DFT results

When Ru on Hf's site in monoclinic HfO2 in P21/c (charge 0, spin 1, about C1 symmetry, nucleus: O with 1 Ru at 1.92 Å and 2 Hf at 2.07 to 2.16 Å, 1.92 Å from the atom with the most spin) is calculated with hybrid DFT (HSE06), the ¹⁷O A-tensor eigenvalue of smallest magnitude is -1.83 MHz, the ¹⁷O HFC principal value A_ii (second largest in magnitude) is 6.80 MHz, the ¹⁷O HFC principal value A_ii (greatest in magnitude) is -16.5 MHz and the core-polarization contribution to the ¹⁷O isotropic hyperfine coupling constant is 6.07 MHz.